DFT results

According to HSE06 on r2SCAN geometries, an In atom (neighbours O at 2.10, 2.11, 2.12 and 2.27 Å; nearest metal In at 2.92 Å; 1.49 Å from the defect) at an O vacancy (charge +1; the missing O was bonded to 3 In and 1 Ga; nearest metals In at 1.5 Å, In at 2.1 Å, In at 2.4 Å, Ga at 2.8 Å and In at 3.6 Å) in amorphous InGaZnO4 generated with a cooling rate of 270 K/ps (remark: not checked against measurements; a learned potential made the glass; this method's Ga and In couplings were 30 to 70% too small in two measured radicals; the isotropic part lacks core polarization; this form is never the stable one in HSE06) has an isotropic ¹¹⁵In HFCC of 1176 MHz, a principal value of A(¹¹⁵In) with the smallest magnitude of 1141 MHz, an intermediate-magnitude principal value of the ¹¹⁵In hyperfine tensor of 1150 MHz and a ¹¹⁵In hyperfine coupling tensor principal component (largest in magnitude) of 1238 MHz.